Computed values

PaBa3Na2S6 in #12 was studied in HSE06, where its computed min. direct gap equals 1.90 eV. Within HSE06, Pb4O(PO4)2 in P21/c is found to have a computed min. direct gap of 4.58 eV, a computed band gap with SOC of 4.17 eV and a computed direct band gap with SOC of 4.34 eV. TiRb2Cl4 in #139 was studied in r2SCAN+U+rVV10, where its computed min. direct gap equals 2.14 eV. CrIn2RbF6 in #58 was studied in HSE06, where its computed min. direct gap equals 3.78 eV.